Computed values

formula, symmetry, system, theory, remark, result
L12 Al3Li(111) under a thin melt-quenched SiO2 layer, -, "layer of 38 atoms per nm², mean of 2 samples, 111 Å² surface cell", PBEsol + Boltzmann transport, the same calculation in r2SCAN missed its lab check on pure metals; a learned potential made the layer, "surface diffuseness 1 − p (0 = fully specular) 0.931; resistivity increase due to surface scattering times film thickness, per surface, for thick films 13.17 μΩ cm nm"
the gas-phase ion-pair formation e⁻ + SnH(CF3) → SnH⁺ + CF3⁻ + e⁻, -, -, PBE0-D3(BJ)//ωB97X-D3(BJ), not checked against measurements, thermodynamic threshold energy at 0 K 8.08 eV
GeF(OH)2 → GeF(OH) + OH (gas phase), -, -, ωB97M-V//ωB97X-D3(BJ), not checked against measurements, bond dissociation energy at 0 K 1.88 eV
the gas-phase dissociative electron attachment e⁻ + CoF(OH) → CoF + OH⁻, -, -, r²SCAN-D4//ωB97X-D3(BJ), not checked against measurements; a ground state's spin is unsure, thermodynamic threshold energy at 0 K 2.70 eV
a parallel bilayer of PtS2 in AbC BcA stacking, -, "sites lettered from the bottom, anions in capitals", r²SCAN+rVV10, not checked against measurements, total energy relative to the AbC AbC-stacked bilayer 20.43 meV per unit cell
TaN, Fm-3m, "randomly placed O atoms on N sites, 12.0 per 100 lattice sites, or 24% of the N sites", LDA on PBEsol geometries, "the perfect host distorts too; the lattice partly rebuilt itself on relaxing; a cell changed shape, which a film might not allow", N(E_F) 0.28 states/(eV atom)
"freestanding HfO2 membrane with (001) faces and 4 cation layers, derived from the monoclinic P21/c polymorph", -, no adsorbates, PBEsol on r²SCAN+rVV10 geometries, not checked against measurements, surface energy σ (mean of both faces) 1.68 J/m^2; total energy relative to the bulk m-phase (P21/c) 689.4 meV per cation; abs. face-to-face vacuum-level offset 0.00 eV
a shorted capacitor of wurtzite Zn0.67Mg0.33O (0001) between Ir(111) electrodes, -, "8 cation planes thick, ordered alloy with zigzag chains of the rarer cation, fcc Ir strained to fit the film, abrupt single-domain model", PBEsol on r²SCAN+rVV10 geometries, "not checked against measurements; a band edge is near the Fermi level in r2SCAN+rVV10, so carriers may spill into the film", normal component of the electric field within the film (negative if directed against the polarisation) 4.8 MV/cm